Calculated properties

compound, case, method, remark, quadrupole coupling C_Q of ¹¹⁵In [MHz]
non-crystalline InGaZnO4, "In atom (bonded to 4 O and 1 H; to 6 O without the defect; 1.95 Å from the defect) at an O vacancy holding two H (charge 0; as two H on metals; the missing O was bonded to 3 In and 1 Zn; nearest metals In at 2.1 Å, In at 2.3 Å, Zn at 2.3 Å, In at 2.4 Å and Zn at 2.9 Å)", HSE06 on r²SCAN geometries, "such values missed their lab check, which had only other elements; a learned potential made the glass; includes a lasting rearrangement of the glass", -218